With ωB97M-V//ωB97X-D3(BJ), we obtain for the gas-phase dissociation Nb(NtBu)(NEt2)3 → Nb(NEt2)3 + NtBu (remark: not checked against measurements) a BDE at 0 K of 5.60 eV.